- a free-standing (100) film of 8 cation layers cut from rock salt (Fm-3m) MgO, at -2% biaxial strain, bare: HSE06 on r2SCAN+rVV10 geometries (remark: not checked against measurements; the k-mesh can miss a band edge) ionisation energy (mean of both faces) 6.10 eV, electron affinity (mean of both faces) 0.99 eV, computed band gap (counting any surface states) 5.1 eV
- interstitial O near the interface of amorphous SiO2 on amorphous InGaZnO4, 2.9 Å into the amorphous InGaZnO4 from interface 2, bonded to 2 O + 1 Zn at charge +2, bonded to 1 In + 1 Si + 2 Zn at charge -2: HSE06 (remark: one site in one model; its depth differs with its charge) net spin moment (charge state -1) 1 μB, length of the O atom's shortest bond, to Si (charge state -1) 1.727 Å, intrinsic atomic orbital (IAO) charge of the O atom (charge state -1) -0.76 e, largest Hirshfeld spin of one atom, on O (charge state -1) 0.52 μB
- alpha-Al<sub>2</sub>O<sub>3</sub>, Au<sub>Al</sub> center, most stable geometry for each charge state: r²SCAN (remark: the supercell may bias an open shell's anisotropy; not checked against measurements) lowest principal value of the elastic dipole (positive if it expands the crystal) (charge -1, Fermi level at the valence band top) 13.1 eV, middle principal value of the elastic dipole (positive if it expands the crystal) (charge -1, Fermi level at the valence band top) 24.2 eV, highest principal value of the elastic dipole (positive if it expands the crystal) (charge -1, Fermi level at the valence band top) 29.5 eV
- bare Mo(110), reaction nPrCOOH → C4H7O2* + H* (by C-H scission; nPrCOOH = butanoic acid), 1.12 nm² cell: optB88-vdW//r2SCAN+rVV10 (remark: not checked against measurements) reaction energy (from the separated reactants to the adsorbed products, with the surface annealed) -1.88 eV
- rock-salt TaC: TASK (remark: not checked against measurements) ballistic conductance per area (across the (001) plane) 0.943 ×10¹⁵ S/m², ballistic conductance per area (across the (110) plane) 1.08 ×10¹⁵ S/m², ballistic conductance per area (across the (111) plane) 1.14 ×10¹⁵ S/m², ballistic conductance per area (mean over all planes) 1.07 ×10¹⁵ S/m²
- bare Ru(0001), band of the antisymmetric Ru-N stretch of NH bonded to N and two Ru (mixed with the skeletal bend at NH bonded to N and two Ru; one mode per cell) at the reacting site after the step N2H4 → NHNH2* + H* (N2H4 dissociates at a bond to H), 1.0 nm² cell: r2SCAN+rVV10 (remark: such values missed their lab check in r2SCAN+rVV10; the product may have lower forms) harmonic wavenumber 358 cm-1, harmonic wavenumber with D in place of H 322 cm-1
- Co-for-Al substitution at the Σ5 (310)[001] STGB of θ-CuAl<sub>2</sub>, solute concentration at the boundary of 1 atom/0.91 nm²: PBEsol (remark: not checked against measurements; a lower, rearranged form isn't counted) Rice-Wang change in the work of separation per solute atom (negative if embrittling) (solute at its most stable site on either fracture surface) 0.67 eV
- wurtzite Al<sub>0.67</sub>Sc<sub>0.33</sub>N in which Be replaces 18.8% of the cations and 6.25% of the N sites are left vacant for charge compensation, zero external stress, random alloy modelled by one Al<sub>23</sub>Sc<sub>16</sub>Be<sub>9</sub>N<sub>45</sub> SQS: r2SCAN+rVV10 (remark: this method missed its lab check) electromechanical coupling kt² 23.5 %
- formation of [Ru(C<sub>2</sub>H<sub>4</sub>NO<sub>2</sub>)(H<sub>2</sub>O)<sub>4</sub>]⁺ from [Ru(H<sub>2</sub>O)<sub>6</sub>]²⁺ and C<sub>2</sub>H<sub>4</sub>NO<sub>2</sub>⁻ with release of 2 H<sub>2</sub>O in aqueous solution, ligand, in any protonation state: glycinate: ωB97M-V/SMD//B3LYP-D4 with 12 explicit outer waters plus a DLPNO-CCSD(T) correction found without them (remark: the same calculation in ωB97M-V/SMD missed its lab check; the method's mean absolute error on like measurements is 2.3 log units; a structure keeps a stray imaginary mode) log10 of the binding constant at 25 °C 13.2
- clean TiN(100) slab, reacted hexafluorobutadiene (split into C4F5 (on Ti) and F (on Ti)), coverage = 0.86/nm2: r2SCAN on r2SCAN+rVV10 geometries (remark: other products may be lower) work function with the adsorbate 3.94 eV
- the aqueous equilibrium [Ni(H2O)6]²⁺ + C6H15NO3 ⇌ [Ni(C6H15NO3)(H2O)2]²⁺ + 4 H2O, ligand, in any protonation state: triethanolamine: ωB97M-V/C-PCM//B3LYP-D4 with no outer waters (remark: the same calculation in ωB97M-V/SMD missed its lab check) log10 of the binding constant at 25 °C 12.0
- H-terminated Si(001)-(2×1), band of the rock of SiH2 bonded to two Si (mixed with the rock of GeH2 bonded to two Si; one mode per cell) at the reacting site before the step H* + H* → H2(g) (with both atoms from the first of two neighbouring top atoms that aren't dimerised (SiH-H and GeH-H); each site atom also has an outer H), 2.4 nm² per periodic cell: PBEsol (remark: not checked against measurements; less sure, as it couples to atoms that were held; rough, from few k-points) infrared intensity (per cell, summed over both in-plane directions) 3.7 km/mol
- gas-phase dissociative ionization e⁻ + GeMe2(NH2)2 → GeMe(NH2)2 + CH3⁺ + 2 e⁻: ωB97M-V//ωB97X-D3(BJ) (remark: not checked against measurements) thermochemical threshold energy at 0 K 13.07 eV
- wurtzite-phase AlN(0001) layer between two aluminum (111) contacts held at the same potential, 8 cation planes thick, fcc Al strained to fit the film, abrupt single-domain model, at the interface that the polarization points away from: r2SCAN+rVV10 (remark: not checked against measurements; an electrode reconstructed) areal density of contacts from the film's N to the electrode's Al 12.0 per nm², shortest length of contacts from the film's N to the electrode's Al 1.91 Å, mean length of contacts from the film's N to the electrode's Al 1.93 Å, areal density of contacts from the film's Al to the electrode's Al 1.7 per nm², shortest length of contacts from the film's Al to the electrode's Al 2.90 Å, mean length of contacts from the film's Al to the electrode's Al 2.90 Å
- CF<sub>3</sub>C(O)<sub>2</sub>CHCO adsorbed on the Cu(111) surface: optB88-vdW//rev-vdW-DF2 (remark: the same calculation in rev-vdW-DF2 missed its lab check) formation energy (against H2O(g), CH4(g), HF(g) and H2(g)) 7.89 eV
- hydroxylated anatase TiO<sub>2</sub>(001) (4.7 nm⁻² terminal OH) with 0.8 nm⁻² adsorbed HF, removal of one surface atom as H2O(g), 1.28 nm² slab cell: rev-vdW-DF2//r2SCAN+rVV10 (remark: not checked against measurements; a rebuilt layer, which a real surface needn't reach; an upper bound) removal energy (at the easiest site found, with any ligands taken from the surface) 0.73 eV
- reaction NiCp2(g) + 3 SiH2I2(g) → NiSi2(s) + SiI2(g) + 5 C2H2(g) + 2 H2(g) + 2 HI(g) + 2 I(g): r2SCAN+rVV10//rev-vdW-DF2 (remark: this method missed its lab check, putting depositions too far uphill) electronic reaction energy 15.63 eV, reaction free energy with each gas at 1 bar (200 °C) 9.75 eV, reaction free energy with each gas at 1 bar (300 °C) 8.65 eV, reaction free energy with each gas at 1 bar (400 °C) 7.53 eV
- H atom transfer from adsorbed SiHBr to the Si-terminated (112) surface of tetragonal MoSi<sub>2</sub>, leaving SiBr*: RPBE//rev-vdW-DF2 (remark: the barrier may be too low, as DFT didn't follow the whole path) activation barrier from the adsorbed reactant 0.61 eV
- amorphous HfO<sub>2</sub> with 6.7 OH/nm², reaction O-H* + Hf(OtBu)4 → O-Hf(OtBu)3* + tBuOH (Hf(OtBu)4 = tetrakis(tert-butoxo)hafnium) at a full inhibitor layer of bis(dimethylamino)dimethylsilane (bound by SiMe2(NMe2)2 + H* → SiC4H12N* + C2H7N; 1.7 per nm²), less one molecule per cell,, cell footprint 1.19 nm², gas pressure set to 10 Pa: transition-state theory on ωB97M-V//r2SCAN+rVV10 (remark: not checked against measurements; one patch of a glass that a learned potential made; with estimated vibrations) log10 of the reverse rate constant in s⁻¹ (250 °C) 9.1, log10 of the reaction probability per collision (250 °C) -0.3
- H-terminated Si(001)-(2×1) apart from the reaction site, with one subsurface Sb atom directly below the reaction site, reaction Cl* + H* → HCl(g) (recombinative desorption) at neighbouring atoms of two dimers in one row (Si-Cl and Si-H), in-plane supercell area 2.36 nm²: rev-vdW-DF2//r2SCAN+rVV10 (remark: not checked against measurements; its electronic state is in doubt) reaction energy (to the separated products) 1.96 eV, desorption energy of the gaseous product 0.13 eV
- InP, Ir<sub>In</sub> center, net spin moment: 1 μB for charge +1, 2 μB for charge 0: HSE06 (remark: the spin is unsure; such values missed their lab check) relaxation energy (charge +1, from the geometry of charge 0) 0.18 eV, Huang Rhys factor (charge +1, from the geometry of charge 0) 12, effective phonon energy (charge +1, along the +1/0 configuration coordinate) 14 meV, relaxation energy (charge 0, from the geometry of charge +1) 0.18 eV, Huang Rhys factor (charge 0, from the geometry of charge +1) 12, effective phonon energy (charge 0, along the +1/0 configuration coordinate) 14 meV
- bulk CsCl-type RhAl, fully relaxed cell: r2SCAN+rVV10 (remark: not checked against measurements) lattice constant a 2.975 Å
- a free-standing (100) film of 4 cation layers cut from β (C2/m) Ga2O3, indexed on a 12.2 × 3.0 × 5.8 Å cell, bare: r2SCAN+rVV10 (remark: this method missed its lab check) change from the bulk in the spacing between cation layers 1 and 2 (counted from the surface, mean of both faces) -0.1 %, change from the bulk in the spacing between cation layers 2 and 3 (counted from the surface, mean of both faces) -1.6 %
- Cl-covered W(110) at a coverage of 4.7 Cl atoms/nm², starting from the clean surface, 0.85 nm² slab cell: r2SCAN+rVV10 (remark: from a provisional projection) mean ICOHP of the intact back bonds to W before the modification (surface W bonded to 1 Cl of the added atoms) -2.60 eV, mean ICOHP of the intact back bonds to W after the modification (surface W bonded to 1 Cl of the added atoms) -2.50 eV
- AlN(10-10), with one NH2 on each top Al and one H on each top N, after adsorbing 4.3 HCl per nm², reaction HCl(g) → HCl(surface, split or whole), 0.93 nm² slab cell: HSE06//r2SCAN+rVV10 (remark: not checked against measurements) mean reaction energy (from zero up to this coverage) -1.25 eV, mean reaction energy (from 2.2 per nm² up to this coverage) -1.08 eV
- the gas-phase reaction InMe2 → InMe + Me: PBE0-D3(BJ) In-C distance to the leaving ligand in the reactant 2.197 Å, total Wiberg-Mayer bond order to the leaving ligand 0.87, relaxed force constant of the bond that breaks 154 N/m, Bader charge on the leaving ligand in the reactant -0.39 e, electronic dissociation energy to unrelaxed fragments 156 kJ/mol
- La substituting for Hf at the 180° domain wall on (010) in ferroelectric orthorhombic (Pca2_1) HfO<sub>2</sub>, with the tetragonal pattern reversed and the polar layers in register, which is locally Pbca, charge -1, defect at (0, 0, 0) of the non-polar parent's cell, one defect per 53 Å² of wall, wall moving with oxygen staying in its cation tetrahedron: r2SCAN+rVV10 (remark: not checked against measurements; uncorrected for its images' field, which can attract the wall) barrier for the wall to step through the defect (easier direction) 1.969 eV, barrier for the wall to step through the defect (harder direction) 2.067 eV, highest overall climb for the wall to pass the defect (easier direction) 2.338 eV, highest overall climb for the wall to pass the defect (harder direction) 2.412 eV
- bare Pt(111), reaction SiMe2(NMe2)2 → SiMe2(NMe2)* + NMe2* (SiMe2(NMe2)2 = bis(dimethylamino)dimethylsilane), 1.07 nm² cell: r2SCAN+rVV10 (remark: its electronic state is in doubt) Bader charge of the reacting Si atom at the transition state 2.65 e, Bader charge of the reacting N atom at the transition state -1.03 e
- clean GaAs(001)(2×4)-β2, reaction GaCl3(g) → GaCl2* + Cl* (dissociative adsorption) at the two atoms of one dimer (bare As and bare As), top-layer dimer, 2.55 nm² cell: transition-state theory on ωB97M-V//r2SCAN+rVV10 (remark: r2SCAN+rVV10 missed its lab check on barriers) log10 of the rate of crossing the barrier in s⁻¹ (from the gas at 1 Torr, per free site, 550 °C) -6.2, log10 of the rate of crossing the barrier in s⁻¹ (from the gas at 1 Torr, per free site, 700 °C) -4.8, log10 of the rate constant of crossing the barrier in s⁻¹ (from the adsorbed state, 400 °C) -8.5, log10 of the rate constant of crossing the barrier in s⁻¹ (from the adsorbed state, 550 °C) -4.5, log10 of the rate constant of crossing the barrier in s⁻¹ (from the adsorbed state, 700 °C) -1.7
- one N atom replacing one O atom in amorphous In-Zn oxide (In:Zn atomic ratio 5:1), at an O site with original In–O bond lengths of 2.09, 2.14 and 2.19 Å, E<sub>F</sub> at the CBM, referenced to ½N<sub>2</sub> and ½O<sub>2</sub>: HISS (remark: a learned potential made the glass; not checked against measurements, and a related check on crystals missed; a single hole may be bound too weakly; one site in one model) formation energy (charge 0) 4.87 eV
- α-cristobalite SiO<sub>2</sub>(101) surface with 4.9 single silanol groups per nm², band of the skeletal bend at Si bonded to C and three O (mixed with the skeletal bend at C bonded to two C and Si; skeletal bend at CH bonded to two C; one mode per cell) at the reacting site after the step O-H* + SiPh(OMe)3 → O-SiPh(OMe)2* + MeOH, 1.6 nm² per periodic cell: rev-vdW-DF2 (remark: not checked against measurements; the product may have lower forms) infrared intensity (per cell, field normal to the surface) 0.0 km/mol
- orthorhombic CaAu<sub>2</sub> (space group Imma), r2SCAN-optimized geometry with lattice parameters a < b < c: LAK mean Fermi velocity 9.25 ×10⁵ m/s